Computed values

1. K3VBr6 in R-3c, at 300 K: r2SCAN+U+rVV10 heat-carrier mean free path (median) 12 nm, median group velocity of heat-carrying phonons 1.4 km/s, median relaxation time of heat-carrying phonons 7.5 ps
2. Ca3Mg2Cu2P4 in P-3m1, at 300 K: r²SCAN heat-carrier mean free path (median) 24 nm, median group velocity of heat-carrying phonons 3.0 km/s, median relaxation time of heat-carrying phonons 8.0 ps
3. Sr5CaSe6 in C2/m, at 300 K: r2SCAN+rVV10 heat-carrier mean free path (median) 37 nm, median group velocity of heat-carrying phonons 2.2 km/s, median relaxation time of heat-carrying phonons 17 ps
4. ordered AgGa0.5Al0.5O2 in I-4, at 300 K: r²SCAN heat-carrier mean free path (median) 1.9 nm, median group velocity of heat-carrying phonons 1.7 km/s, median relaxation time of heat-carrying phonons 1.5 ps
5. Sr2MgPtO6 in R-3, at 300 K: r²SCAN heat-carrier mean free path (median) 3.1 nm, median group velocity of heat-carrying phonons 2.0 km/s, median relaxation time of heat-carrying phonons 1.7 ps
6. Na3CoO2 in P42/mnm, at 300 K: r²SCAN heat-carrier mean free path (median) 12 nm, median group velocity of heat-carrying phonons 2.3 km/s, median relaxation time of heat-carrying phonons 4.2 ps
7. NiInF6 in P-1, at 300 K: r2SCAN+U heat-carrier mean free path (median) 25 nm, median group velocity of heat-carrying phonons 3.0 km/s, median relaxation time of heat-carrying phonons 8.5 ps
8. MgGa2Se4 in R-3m, at 300 K: r2SCAN+rVV10 heat-carrier mean free path (median) 43 nm, median group velocity of heat-carrying phonons 2.1 km/s, median relaxation time of heat-carrying phonons 17 ps